DFT results

Formula, System, Theory, Remark, Result
"gallium zinc oxide (amorphous, 1 Ga per 2 Zn)", "Ga atom (bonded to 4 O; 3.79 Å from the defect) at an O vacancy (charge 0; the missing O was bonded to 3 Ga; nearest metals Ga at 1.4 Å, Ga at 1.7 Å, Ga at 2.4 Å, Zn at 3.4 Å and Zn at 3.7 Å)", r2SCAN, not checked against measurements; a learned potential made the glass; includes a lasting rearrangement of the glass; with the core hole its sign may differ, initial-state Ga 1s core-level binding energy shift relative to the Ga average in the defect-free film -0.06 eV; initial-state Ga 1s core-level binding energy shift relative to the same atom in the defect-free structure -0.03 eV
aqueous-phase silicon–carbon bond oxidation of Si(OSiH3)(OH)2-CH3 (a model cluster for a low-dielectric-constant organosilicate) with H2O2 as the oxidant, "with 3 extra water molecules treated explicitly, 1 mol L⁻¹ etchant, oxidation via a multistep mechanism", r2SCAN-D4/SMD//B3LYP-D4, this method missed its lab check; the change with temperature is unreliable, log10 of the pseudo-first-order Eyring rate constant per bond in s⁻¹ at 80 °C and 1 mol/L etchant -5.6
clean Rh(111) surface, "band of the antisymmetric C-H stretch of CH3 bonded to C (the 3rd highest in wavenumber of 3 such; one mode per cell) at the reacting site after the step ZnEt2 → ZnEt* + Et*, cell covering 1.0 square nanometres", rev-vdW-DF2, such values missed their lab check in r2SCAN+rVV10; the product may have lower forms, vibrational frequency in the harmonic approximation 2910 cm-1
bond scission in AlH(CH3)2* giving AlH(CH3)* and CH3* on the Al-terminated (110) facet of Al3Ta bearing 17.2 Al adatoms per nm², 1.4 nm² of surface per periodic cell, rev-vdW-DF2, "this method missed its lab check on clean surfaces' barriers; the barrier may be too high, as the path starts above the reactants' lowest state", "Ea from the adsorbed reactant 0.39 eV; apparent activation energy relative to the gas-phase reactant -0.76 eV; TS energy shift, covered minus clean surface, gas-referenced 0.43 eV"